Crystal & Space group & Theory & Result \\
\hline
ZrTaCo$_{4}$ & #216 & r²SCAN & closest Co–Co contact distance 2.41 Å; minimum Ta–Co interatomic distance 2.84 Å; minimum Zr–Co interatomic distance 2.84 Å \\
Mg$_{3}$Ag$_{12}$Al & #123 & r²SCAN & closest Ag–Ag contact distance 2.85 Å; minimum Ag–Al interatomic distance 2.85 Å; minimum Mg–Ag interatomic distance 2.91 Å \\